GGA-PBEsol run on SnSi2S5O in P1 finished: mixing enthalpy with respect to C2 SnSi2O6 and C2 SnSi2S6 = -13.00 meV/atom
DFT-LDA run on MgHgCd2Te4 in I-4, #82 finished: polycrystalline longitudinal sound velocity = 3.238 km s⁻¹, aggregate shear-wave velocity VS = 1.458 km s⁻¹, ΘD (elastic) = 152.3 K
GGA-PBEsol run on B2 FeRh in Pm-3m, #221 finished: total magnetic moment per atom = 2.11 Bohr magnetons per atom; vs experimental value: saturation moment per atom 1.85 μB (CsCl-type, polycrystal, 52.0 at.% Rh; high-temperature ferromagnetic phase, extrapolated to 0 K, magnetization)
DFT-LDA run on NaYAgIn in P4mm (remark: doubtful: it includes the strain energy of another functional's geometry) finished: ΔEf = -0.18 eV atom⁻¹